With r2SCAN+rVV10, we obtain for K4LiPa3Se8 (No. 166) a mean Bader charge on potassium atoms of 0.79 e, a mean Bader charge on lithium atoms of 0.91 e, a mean Bader charge on protactinium atoms of 2.03 e and a mean Bader charge on selenium atoms of -1.27 e.
With r²SCAN, we obtain for TbNi4B (No. 191) a mean Bader charge on terbium atoms of 1.57 e, a mean Bader charge on nickel atoms of -0.31 e and a mean Bader charge on boron atoms of -0.33 e.
With r²SCAN, we obtain for Cu3Al2Se6 (No. 122) a mean Bader charge on copper atoms of 0.49 e, a mean Bader charge on aluminum atoms of 2.19 e and a mean Bader charge on selenium atoms of -0.98 e.
Calculations on EuMn2O5 (No. 55) with r2SCAN+U yield a mean Bader charge on europium atoms of 2.12 e, a mean Bader charge on manganese atoms of 1.91 e and a mean Bader charge on oxygen atoms of -1.19 e.